First-principles data

[PBEsol+DMFT] tetragonal ZrTi4Co (P4/mmm): long-time d-shell moment in the paramagnet (maximum over sites) = 0.278 Bohr magnetons, largest unscreened (instantaneous) d-shell local moment = 1.664 Bohr magnetons
[r2SCAN+D3(BJ)-ATM] monoclinic Sr5Ca2 (C2/m), Ba_Ca, 1 in 8: DOS near E_F (about ±0.4 eV) = 1.199 states/eV per atom
[HSE] HfRuSb (F-43m), (110) surface, 8.8 Å film: DOS near E_F (about ±0.2 eV) = 0.687 states/eV per atom
[r²SCAN] rhombohedral Sc4C2Bi (R-3m): DOS near E_F (about ±0.4 eV) = 0.549 states/eV per atom
[r²SCAN] Au2Al, (110) slab, about 10 Å thick, with Ag for the outermost Au: DOS near E_F (about ±0.2 eV) = 0.259 states/eV per atom
[r2SCAN+SOC] tetragonal Zr8C4O (P-4m2), B_C (site 3 of 3), 1 in 8: DOS near E_F (about ±0.4 eV) = 0.486 states/eV per atom
[r²SCAN] Sc3RhAl3Sn2 (P-62m), (10-10) surface, 12.0 Å film: E_vac − E_F = 3.71 eV
[r2SCAN+D4] rhombohedral Ba2In3GaO8 (R-3m) (remark: doubtful: it includes the strain energy of another functional's geometry): BaIn2O4–BaGa2O4 mixing energy (Fd-3m endmembers as reference) = 0.917 meV per atom
[HSEsol] RbMgMnCl6 (C2): calculated band gap E_g = 1.95 eV
[r2SCAN+rVV10] Ac2CoSnO6 (C2/m), neutral Ac vacancy, 30-atom cell (remark: not the ground state): net magnetic moment of the simulation cell (spin only) = 12 Bohr magnetons, maximum atom-resolved spin moment = 3.014 Bohr magnetons
[WC] hexagonal LaB4C4 (P-6m2): formation energy = -0.09 eV per atom
[GGA-PBEsol] tetragonal Ag4In (I4/m): DOS near E_F (about ±0.4 eV) = 0.282 states/eV per atom